Simulation summary

Crystal & Case & Theory & Remark & Hf 4f7/2 core-level shift with respect to the substrate line [eV] & Hf 4f7/2 core-level shift excluding final-state screening, relative to the same line of the substrate [eV] & Screening component of the substrate-referenced hafnium 4f7/2 binding-energy shift [eV] \\
\hline
hydroxylated monoclinic HfO2(-111), with 2.3 terminal OH and 2.3 bridging OH per nm² & surface Hf atom (bonded to 7 O; 1.5 Å below the adsorbate-free surface's top heavy atom) beside intact adsorbed Ti(OMe)4, coverage 0.76 per nm² & r2SCAN ΔSCF on r2SCAN+rVV10 geometries & its lab check passed, but had no case like this; a bond of the surface opens; less sure for a transition metal in a compound & -0.14 & -0.33 & 0.19 \\